Q: What does MACE-MPA-0 (machine-learned potential) give for tetragonal NiCu3As2 (P-4m2, tetragonal)?
A: The lowest zone-centre optic mode frequency (negative when imaginary) is 62.81 cm⁻¹.

Task: estimate the MEAM (force field) result for tetragonal FeNi2 (I4/mmm, tetragonal).
Answer: lowest zone-centre optic mode frequency (negative when imaginary) 121.6 cm⁻¹

Task: estimate the MACE-MPA-0 (machine-learned potential) result for CaLaBi2O6 (Fm-3m).
Answer: lowest zone-centre optic mode frequency (negative when imaginary) -292.1 cm⁻¹

Q: What does DFT-PBE give for tetragonal ordered Hf0.5Zr0.5S2 (P-4m2, tetragonal)?
A: The lowest zone-centre optic mode frequency (negative when imaginary) is -65.43 cm⁻¹.